{"formula": "first transition state in the aqueous cleavage of the Si-C bond of Si(OH)2-CH2 in the ring Si(OH)2CH2(SiH2CH2)2 (a cluster model of SiC or SiCO) by HF", "case": "3 further explicit waters, etchant at 1 mol/L, associative path; at this point: Si-F forms and 2 H transfers", "xc": "ωB97M-V/SMD//B3LYP-D4", "Si–C(leaving group) Wiberg bond index": 0.79, "intrinsic atomic orbital partial charge on the central silicon atom [e]": 1.69, "IAO charge on the leaving C [e]": -1.10, "forming-bond Si–F Wiberg index": 0.18}
{"formula": "the second transition state in the aqueous cleavage of the Si-C bond of Si(OH)3-C6H5 (a cluster model of a low-k film, as made or after a plasma) by acid hydrolysis with H3O⁺", "case": "3 further explicit waters, etchant at 1 mol/L, direct path with no adduct; at this point: Si-O forms and Si-C breaks", "xc": "ωB97M-V/SMD//B3LYP-D4", "Si–C(leaving group) Wiberg bond index": 0.29, "intrinsic atomic orbital partial charge on the central silicon atom [e]": 1.91, "IAO charge on the leaving C [e]": -0.37, "forming-bond Si–O Wiberg index": 0.12}
{"formula": "second intermediate in the aqueous cleavage of the Si-C bond of SiF3-CH2Cl (a cluster model of a low-k film, as made or after a plasma) by OH⁻", "case": "3 further explicit waters, etchant at 1 mol/L, associative path; at this point: adduct", "xc": "ωB97M-V/SMD//B3LYP-D4", "Si–C(leaving group) Wiberg bond index": 0.66, "intrinsic atomic orbital partial charge on the central silicon atom [e]": 1.87, "IAO charge on the leaving C [e]": -0.68}
{"formula": "second intermediate in the aqueous cleavage of the Si-C bond of Si(OH)2F-CH3 (a cluster model of a low-k organosilicate) by NH2O⁻", "case": "3 further explicit waters, etchant at 1 mol/L, associative path; at this point: adduct", "xc": "ωB97M-V/SMD//B3LYP-D4", "Si–C(leaving group) Wiberg bond index": 0.70, "intrinsic atomic orbital partial charge on the central silicon atom [e]": 1.75, "IAO charge on the leaving C [e]": -0.90}
{"formula": "SiF3–CH2F in aqueous solution", "case": "starting species, no attack yet on the dash-marked bond", "xc": "ωB97M-V/SMD//B3LYP-D4", "Si–C(leaving group) Wiberg bond index": 0.80, "intrinsic atomic orbital partial charge on the central silicon atom [e]": 2.04, "IAO charge on the leaving C [e]": -0.39, "highest occupied molecular orbital (HOMO) energy [eV]": -11.935, "E_LUMO (possibly a diffuse state) [eV]": 0.818}
{"formula": "first transition state in the aqueous oxidation of the Si-C bond of Si(OH)2F-CH2SiH3 (a cluster model of SiC or SiCO) by H2O2 with F⁻", "case": "3 further explicit waters, etchant at 1 mol/L, its parts already together, multistep oxidation; at this point: Si-O forms and H transfer", "xc": "ωB97M-V/SMD//B3LYP-D4", "Si–C(leaving group) Wiberg bond index": 0.77, "intrinsic atomic orbital partial charge on the central silicon atom [e]": 1.85, "IAO charge on the leaving C [e]": -1.13, "forming-bond Si–O Wiberg index": 0.22}